Calculated properties

## La2Si2O7 (Fd-3m)
GGA-PBEsol results
remark: without LO-TO splitting
highest-frequency Γ mode without LO–TO splitting: 658 cm^-1